DFT results

PET-MAD-S 1.6+D3(BJ) (machine-learned potential) gives the (100) surface of NbVO5 in Pmn21 (7.4 Å film) a surface energy of 0.58 J/m².